orthorhombic MgNiGaO4 (Imma), -0.5% biaxial strain in the (100) plane by r²SCAN -> N(E) within ~0.4 eV of E_F 0.132 states/eV per atom, near-E_F spin polarization 99.49 %, largest single-site spin moment (m_max) 0.905 Bohr magnetons, energy relative to the unstrained structure 0.661 meV per atom, direction-averaged in-plane stress σ_ip (positive for tension) -1.869 GPa
tetragonal Ta5Mo3 (P4/mmm) by r²SCAN -> N(E) within ~0.4 eV of E_F 0.891 states/eV per atom
tetragonal Ag12Zn3Sn (P4/mmm) by r²SCAN -> N(E) within ~0.4 eV of E_F 0.245 states/eV per atom
Al2B5N4As3 (Imm2) by GAM -> N(E) within ~0.4 eV of E_F 0.136 states/eV per atom
RbMnC3N3 (Fm-3m), on the lattice of CsMnC3N3 by r²SCAN -> N(E) within ~0.4 eV of E_F 0.213 states/eV per atom, near-E_F spin polarization -100 %, largest single-site spin moment (m_max) 1.485 Bohr magnetons
orthorhombic IrCo3Ni (Imm2), -2% biaxial strain in the (010) plane by GGA-PBEsol -> N(E) within ~0.4 eV of E_F 1.316 states/eV per atom, largest single-site spin moment (m_max) 1.601 Bohr magnetons, energy relative to the unstrained structure 11.48 meV per atom, direction-averaged in-plane stress σ_ip (positive for tension) -8.353 GPa
orthorhombic LaY2O4 (Cmcm) by vdW-DF-cx (remark: doubtful: the average over energy may be far from the value at the Fermi level itself, and can even change the other way) -> N(E) within ~0.4 eV of E_F 0.245 states/eV per atom
tetragonal W4SiC (P4/mcc) by r²SCAN -> N(E) within ~0.4 eV of E_F 0.502 states/eV per atom
tetragonal RhCo3Ni2Ga6 (I4/mmm), +1.5% biaxial strain in the (110) plane by HSE06 -> N(E) within ~0.4 eV of E_F 0.224 states/eV per atom, near-E_F spin polarization 5.89 %, largest single-site spin moment (m_max) 1.571 Bohr magnetons
monoclinic Mn5C2 (C2/c) by r²SCAN -> N(E) within ~0.4 eV of E_F 1.085 states/eV per atom
trigonal TaPtSe4 (P-3m1), P-3m1 order with 50% unlike pairs by LAK (remark: doubtful: the cell's symmetry or starting geometry may have kept it from a lower structure) -> N(E) within ~0.4 eV of E_F 0.443 states/eV per atom
tetragonal NiNbGe2 (P4/nmm), spins ferromagnetic by LDA -> N(E) within ~0.4 eV of E_F 0.606 states/eV per atom, largest single-site spin moment (m_max) 0.000 Bohr magnetons
monoclinic Ba2Mg6PbSi2 (Cm), on the lattice of Ba2Mg6Si2Ge by GGA-PBEsol -> N(E) within ~0.4 eV of E_F 0.398 states/eV per atom
tetragonal ZrTi7Au2Ag2 (I4mm) by WC -> N(E) within ~0.4 eV of E_F 0.797 states/eV per atom
cubic La3Te4 (I-43d), -1% uniaxial strain along [110] by HSE06 -> N(E) within ~0.4 eV of E_F 0.619 states/eV per atom
trigonal Ti3VC2P2 (P-3m1), +3.6% uniaxial strain along [0001], other dimensions held by HSE06 -> N(E) within ~0.4 eV of E_F 0.353 states/eV per atom, energy relative to the unstrained structure 19.26 meV per atom, axial stress under uniaxial loading (tensile positive) 13.67 GPa